Computed values

Compound  Space group  System  Method  Result
MgPbSSe  P$\bar{6}$m2, #187  -  PET-OMat-S (machine-learned potential)  average volume per atom 24.0 Å³ per atom
Cu$_2$Sn$_3$  P6$_3$/mmc, #194  (0001)-oriented surface, slab thickness = 12.6 Å  r2SCAN+rVV10  work function 4.36 eV
CsTiSe$_2$  C2/c, #15  -  GGA-PBEsol  average volume per atom 34.0 Å³ per atom
PbZnSe2  P63mc  sheet, 1 layer  r2SCAN-L  theoretical minimum direct band gap 0.717 eV
Ni$_5$AlSe$_2$  I4/mmm, #139  free-standing 2D crystal, 1-layer slab  HSE06+D3(BJ)  theoretical electronic band gap 0.00 eV
HfZrTaSe$_6$  -  free-standing 2D crystal  r2SCAN-L  N(E) within ~0.4 eV of E$_F$ 0.401 states/eV per atom
MgO (magnesium oxide)  Fm$\bar{3}$m, #225  point defect Re$_{\mathrm{Mg}}$, 1-in-27 replacement  r²SCAN  cell length a 4.214 Å; mean dopant–neighbour distance over the 6 closest atoms 2.185 Å; ΔV$_{atom}$/V$_{atom}$ 0.679 %
Ge2Si3C3  Pm  -  GGA-PBEsol  N(E) within ~0.4 eV of E$_F$ 0.173 states/eV per atom